{"compound": "Zr₄Sn₃HfN₂", "space_group": "No. 69", "system": "on the lattice of HfTi3Zr4N2", "method": "rev-vdW-DF2", "remark": "doubtful", "density of states within about 0.2 eV of the Fermi level [states/eV per atom]": 0.509}
{"compound": "RhFe₃", "space_group": "No. 221", "method": "TASK", "remark": "not the ground state", "net moment [μB per atom]": 2.55, "observed": "Fe0.75Rh0.25 (alloy): saturation moment per atom = 2.39 μB (0 K)"}
{"compound": "InAgTi₃Zr₃", "space_group": "No. 146", "method": "PBEsol", "longitudinal speed of sound in a polycrystal [km/s]": 5.190, "transverse speed of sound in a polycrystal [km/s]": 2.816, "elastic Debye temperature [K]": 351.0}
{"compound": "CsNa2ScP2O8", "space_group": "P-3m1", "method": "r²SCAN", "lowest optical phonon at the zone centre (negative if imaginary) [cm⁻¹]": -139.2}
{"compound": "InAg₅Ge", "space_group": "No. 123", "method": "r²SCAN", "density of states within about 0.2 eV of the Fermi level [states/eV per atom]": 0.345}
{"compound": "Ir₂BaSb₂", "space_group": "No. 139", "method": "WC", "density of states within about 0.2 eV of the Fermi level [states/eV per atom]": 0.554}
{"compound": "LiGeN", "space_group": "No. 186", "method": "SevenNet-l3i5 (machine-learned potential)", "volume [Å³ per atom]": 12.4}
{"compound": "SnC", "space_group": "P3m1", "system": "+2.4% biaxial strain in the (0001) plane, other dimensions held", "method": "PBEsol", "energy relative to the unstrained cell [meV/atom]": 18.83, "mean in-plane stress, positive in tension [GPa]": 7.461}
{"compound": "GaAlIn₂N₃As", "space_group": "No. 8", "method": "HSE06", "volume [Å³ per atom]": 15.7}
{"compound": "Cs4Sr4AsPBi2", "space_group": "I4mm", "method": "vdW-DF3-opt1", "volume [Å³ per atom]": 42.8}
{"compound": "Ge₅SSe₂Te₂", "space_group": "No. 160", "method": "r²SCAN", "lowest optical phonon at the zone centre (negative if imaginary) [cm⁻¹]": 33.69}
{"compound": "GaPTe₂Se₂", "space_group": "No. 1", "method": "PBEsol", "transverse speed of sound in a polycrystal [km/s]": 1.574, "elastic Debye temperature [K]": 171.1}
{"compound": "Ba2AuSb", "space_group": "P4/mmm", "method": "r²SCAN", "volume [Å³ per atom]": 35.4}
{"compound": "NiCaAsN", "space_group": "No. 129", "method": "BEEF-vdW", "energy of formation [eV per atom]": -0.62}
{"compound": "GaZnPO", "space_group": "No. 29", "method": "r²SCAN", "static permittivity": 12.2}
{"compound": "In₃Te₂S₂", "space_group": "No. 12", "method": "PBEsol", "density of states within about 0.4 eV of the Fermi level [states/eV per atom]": 0.249, "highest zone-centre vibration of the computed cell [cm⁻¹]": 221.0}
{"compound": "Al₂Ca₂Se₅", "space_group": "No. 46", "method": "r²SCAN", "remark": "doubtful", "hole mass (harmonic mean over directions) [m_e]": 0.554}
{"compound": "ZnPt₂Y₃", "space_group": "No. 123", "system": "on the lattice of Y3Co2Zn", "method": "PBEsol", "density of states within about 0.2 eV of the Fermi level [states/eV per atom]": 0.669}
{"compound": "Nb₄Ti", "space_group": "No. 12", "method": "r²SCAN", "density of states within about 0.2 eV of the Fermi level [states/eV per atom]": 1.376}
{"compound": "ZnTi₂La", "space_group": "No. 123", "method": "r2SCAN+D3(BJ)-ATM", "mean Fermi velocity [10⁵ m/s]": 2.848}
{"compound": "AlMg₂Ca₃", "space_group": "No. 123", "method": "r²SCAN", "volume [Å³ per atom]": 29.2}
{"compound": "Ag2ZnSiS3Se", "space_group": "Cm", "method": "LDA", "energy of formation [eV per atom]": -0.48}
{"compound": "InPdCuLa", "space_group": "No. 160", "method": "PET-OMat-S (machine-learned potential)", "remark": "without LO-TO splitting", "top optical phonon [cm⁻¹]": 169}
{"compound": "SnCdPb₂Se₄", "space_group": "No. 160", "method": "MACE-MPA-0 (machine-learned potential)", "volume [Å³ per atom]": 27.8}